formula & symmetry & case & theory & result \\
\hline
wurtzite GaP & P63mc & holes & PBEsol on HSE06 bands + spin-orbit coupling & density of states mass of all valleys at 300 K 0.57 m_e; effective density of states at 300 K 1.1 ×10¹⁹ per cm³; modelled Seebeck coefficient at 1e18 per cm3 at 300 K 390 μV/K; modelled highest power factor at 300 K 15 μW/(cm K²); electronic permittivity 9.40; static permittivity 11.4 \\
Ca3Al2Ge2 & Immm, no. 71 & - & r²SCAN & plasma energy (a) 3.2 eV; plasma energy (b) 3.1 eV; plasma energy (c) 0.95 eV \\
CaBi2B4O10 & P-1, no. 2 & holes & HSE06 + spin-orbit coupling & Seebeck coefficient at 300 K (doping 1e+18 per cm³) 698 μV/K; Seebeck coefficient at 300 K (doping 1e+19 per cm³) 500 μV/K; Seebeck coefficient at 300 K (doping 1e+20 per cm³) 302 μV/K; Seebeck coefficient at 300 K (doping 1e+21 per cm³) 105 μV/K \\
IrSbAs & P2_1/c, no. 14 & holes & HSE06 + spin-orbit coupling & highest power factor over relaxation time (300 K) 17 ×10¹⁰ W/(m K² s); highest power factor over relaxation time (600 K) 51 ×10¹⁰ W/(m K² s); highest power factor over relaxation time (900 K) 80 ×10¹⁰ W/(m K² s) \\
CaC2 & I4/mmm, no. 139 & - & r2SCAN + spin-orbit coupling & undoped Seebeck coefficient (a, 900 K) -643 μV/K; undoped Seebeck coefficient (c, 900 K) -791 μV/K \\
BaGa2Se4 & I422, no. 97 & - & r2SCAN+rVV10 and r2SCAN & largest shear thickness coupling k2 0.3 %; largest clamped film e31f 0.13 C/m²; largest harvesting figure 0.24 GPa \\
Ru4Si3 & Pnma, no. 62 & T = 600 K & r²SCAN & frequency below which heat is carried in 100 nm grains (50%) 76 cm-1; frequency below which heat is carried in 100 nm grains (90%) 198 cm-1 \\
CaHI & P4/nmm & electrons & r2SCAN + spin-orbit coupling & highest power factor over relaxation time (with a coefficient of at least 100 microvolt per K, 300 K) 6.1 ×10¹⁰ W/(m K² s); highest power factor over relaxation time (with a coefficient of at least 100 microvolt per K, 600 K) 23 ×10¹⁰ W/(m K² s) \\